Computed values

At the HSE level, a (010) slab of CaGa4 (space group C2/m) (9.1 Å thin film) shows a theoretical E_g of 0.00 eV.
At the GGA-PBEsol level, Mn substituting for Zr in Zr4Co7Ge6 (space group Im-3m) (25% Mn) (remark: doubtful) shows a density of electronic states g(E) within roughly 0.4 eV on either side of the Fermi level of 0.504 states/eV per atom and a net spin magnetisation per cell of 3.962 μ_B.
At the HSE level, a (100) slab of LaRhNiSi2 (space group P4/nmm) (6.1 Å thin film) shows a theoretical E_g of 0.00 eV.
At the GGA-PBEsol level, Ca2TaPt3Ge4 (space group P-4m2) shows a density of electronic states g(E) within roughly 0.4 eV on either side of the Fermi level of 0.415 states/eV per atom.
According to optB86b-vdW, a (100) slab of CaPt2AlSi (space group P4/nmm) (16.5 Å thin film) has a density of electronic states g(E) within roughly 0.2 eV on either side of the Fermi level of 0.519 states/eV per atom.
At the r²SCAN level, the Ga_Sn defect in SnSi3 (space group C2/m) (doped with 12.5% gallium) shows a density of electronic states g(E) within roughly 0.4 eV on either side of the Fermi level of 0.115 states/eV per atom.
At the DFT-LDA level, a (100) slab of LaCuZnGa2 (space group I-4m2) (4.3 Å thin film) shows a density of electronic states g(E) within roughly 0.2 eV on either side of the Fermi level of 0.812 states/eV per atom.
According to MS2, SnPtSe4 (space group C2/m) has a m_h* (harmonic average over directions) of 0.445 m0.